Computed values

When NaAlVO4 [I-4] is calculated with DFT-PBEsol (remark: without LO-TO splitting), the highest-frequency Γ mode without LO–TO splitting is 854 cm^-1.